First-principles data

According to hybrid DFT (HSE06), the complex formed by a C substitutional on Al and a Ga substitutional on Al (C_{Al}–Ga_{Al}) in corundum (aluminum oxide) (charge +3, spin 1, about C1 symmetry, nucleus: O with 3 Al at 1.88 to 2.02 Å, with the most spin) has a principal ¹⁷O hyperfine value (smallest in size) of 31.5 MHz, a principal ¹⁷O hyperfine value (middle in size) of 33.6 MHz, a principal ¹⁷O hyperfine value (largest in size) of -145 MHz and a core-polarization part of the isotropic ¹⁷O hyperfine coupling of 50.5 MHz.